Computed values

OFR2 gives Cs2SnClBr5 (I4mm) a calculated smallest direct gap of 1.556 eV.